[r²SCAN+rVV10] YPO4·2H2O (C2/c): 2p-projected electron count per O site in the occupied bands = 5.0, occupied O 2p band centre relative to the VBM = -2.55 eV
[r²SCAN+rVV10] monoclinic Na2CeInSe4 (P2/m): 4p-projected electron count per Se site in the occupied bands = 4.8, barycentre of the filled part of the Se 4p band referenced to the Fermi energy = -2.82 eV
[r²SCAN] tetragonal Li4RhPdTl2 (P-4m2): 6p-projected electron count per Tl site in the occupied bands = 2.5, barycentre of the filled part of the Tl 6p band referenced to the Fermi energy = -2.32 eV
[r²SCAN+rVV10] monoclinic RbKAs2S4 (C2): 4p-projected electron count per As site in the occupied bands = 2.7, 3p-projected electron count per S site in the occupied bands = 4.7, occupied S 3p band centre relative to the VBM = -2.06 eV
[r²SCAN] tetragonal Sr3Sc2O5Cl2 (I4/mmm): 3d-projected electron count per Sc site in the occupied bands = 1.3, occupied Sc 3d band centre relative to the VBM = -2.34 eV, 2p-projected electron count per O site in the occupied bands = 5.1, occupied O 2p band centre relative to the VBM = -1.70 eV, 3p-projected electron count per Cl site in the occupied bands = 5.7, occupied Cl 3p band centre relative to the VBM = -2.94 eV
[r²SCAN] monoclinic Sr2AuSn (P21/m): 5d-projected electron count per Au site in the occupied bands = 9.8, barycentre of the filled part of the Au 5d band referenced to the Fermi energy = -4.42 eV, 5s-projected electron count per Sn site in the occupied bands = 1.7, barycentre of the filled part of the Sn 5s band referenced to the Fermi energy = -7.02 eV, 5p-projected electron count per Sn site in the occupied bands = 4.0, barycentre of the filled part of the Sn 5p band referenced to the Fermi energy = -1.49 eV
[r²SCAN] HfV2Pd9 (P4/mmm): 5d-projected electron count per Hf site in the occupied bands = 2.7, barycentre of the filled part of the Hf 5d band referenced to the Fermi energy = -3.46 eV, 3d-projected electron count per V site in the occupied bands = 3.6, barycentre of the filled part of the V 3d band referenced to the Fermi energy = -2.03 eV, 4d-projected electron count per Pd site in the occupied bands = 9.3, barycentre of the filled part of the Pd 4d band referenced to the Fermi energy = -3.25 eV
[r²SCAN] hexagonal LaPdAuSn (P-6m2): 5d-projected electron count per La site in the occupied bands = 2.1, barycentre of the filled part of the La 5d band referenced to the Fermi energy = -2.75 eV, 4f-projected electron count per La site in the occupied bands = 0.2, barycentre of the filled part of the La 4f band referenced to the Fermi energy = -2.35 eV, 4d-projected electron count per Pd site in the occupied bands = 9.3, barycentre of the filled part of the Pd 4d band referenced to the Fermi energy = -3.15 eV
[r²SCAN+rVV10] monoclinic Tl2UTe3 (C2/m): 6s-projected electron count per Tl site in the occupied bands = 1.9, barycentre of the filled part of the Tl 6s band referenced to the Fermi energy = -4.80 eV, 6p-projected electron count per Tl site in the occupied bands = 1.1, 6d-projected electron count per U site in the occupied bands = 2.4, 5f-projected electron count per U site in the occupied bands = 2.9, barycentre of the filled part of the U 5f band referenced to the Fermi energy = -0.73 eV
[r²SCAN] Ta5Cr4Ru (P4/mmm): 5d-projected electron count per Ta site in the occupied bands = 3.9, barycentre of the filled part of the Ta 5d band referenced to the Fermi energy = -2.42 eV, 3d-projected electron count per Cr site in the occupied bands = 5.2, barycentre of the filled part of the Cr 3d band referenced to the Fermi energy = -1.59 eV, 4d-projected electron count per Ru site in the occupied bands = 7.3, barycentre of the filled part of the Ru 4d band referenced to the Fermi energy = -3.33 eV
[r²SCAN] orthorhombic MgCN2 (Pnma): 2p-projected electron count per C site in the occupied bands = 1.9, occupied C 2p band centre relative to the VBM = -4.93 eV, 2p-projected electron count per N site in the occupied bands = 4.2, occupied N 2p band centre relative to the VBM = -3.32 eV
[r²SCAN+rVV10] AcPdSb (P63/mmc): 6d-projected electron count per Ac site in the occupied bands = 2.0, 5f-projected electron count per Ac site in the occupied bands = 0.4, barycentre of the filled part of the Ac 5f band referenced to the Fermi energy = -3.16 eV, 4d-projected electron count per Pd site in the occupied bands = 9.3, barycentre of the filled part of the Pd 4d band referenced to the Fermi energy = -3.39 eV, 5s-projected electron count per Sb site in the occupied bands = 1.4
[r²SCAN+rVV10] Rb4Au6Se3S2 (P31m): 3p-projected electron count per S site in the occupied bands = 4.8, occupied S 3p band centre relative to the VBM = -3.52 eV
[r²SCAN] trigonal LuSnSbO6 (P312): 2p-projected electron count per O site in the occupied bands = 5.0, occupied O 2p band centre relative to the VBM = -2.02 eV
[r²SCAN] Nd2Ru2O7 (Fd-3m): 5d-projected electron count per Nd site in the occupied bands = 1.2, occupied Nd 5d band centre relative to the VBM = -4.56 eV, 4d-projected electron count per Ru site in the occupied bands = 5.9, occupied Ru 4d band centre relative to the VBM = -3.50 eV, 2p-projected electron count per O site in the occupied bands = 4.9, occupied O 2p band centre relative to the VBM = -4.13 eV
[r²SCAN] orthorhombic Ba7Al4Sn9 (Fmm2): 5p-projected electron count per Ba site in the occupied bands = 6.0, barycentre of the filled part of the Ba 5p band referenced to the Fermi energy = -14.14 eV, 3p-projected electron count per Al site in the occupied bands = 2.4, barycentre of the filled part of the Al 3p band referenced to the Fermi energy = -3.25 eV, 5s-projected electron count per Sn site in the occupied bands = 1.5, barycentre of the filled part of the Sn 5s band referenced to the Fermi energy = -7.33 eV